Task: estimate the AMSET without the carriers' screening of phonons (r²SCAN's bands fitted to HSE06's, with spin-orbit coupling) result for Li2WO4 [Fd-3m] (temperature: 600, bands: hse06, carriers: electrons, doping: 19).
Answer: AMSET-calculated electron mobility μ_e at 600 K 1 cm²/Vs, electron drift mobility along the second-best axis at T = 600 K from AMSET 1 cm²/Vs, relative contribution of polar optical phonons to electron scattering in the pure crystal at 600 K 97 %, Fröhlich scattering rate for electrons in the pristine material at 600 K 514.6 per ps, electron drift mobility μ computed using AMSET at a carrier density of 10¹⁹ cm⁻³ and 600 K 1 cm²/Vs and n-type electrical conductivity from AMSET at a carrier density of 10¹⁹ cm⁻³ and T = 600 K 1 S/cm